First-principles data

Task: estimate the DFT-HSE06 result for the neutral Sn$_{Cd}$ defect in monoclinic Ag$_{2}$CdSe$_{4}$Sn (Pm) (32-atom cell, from the pure elements) (remark: doubtful: it includes the strain energy of another functional's geometry).
Answer: formation energy 0.16 eV